{"compound": "Ti6NiSn2", "space_group": "P-62m", "method": "r2SCAN", "DOS at E_F [per eV per atom]": 0.57}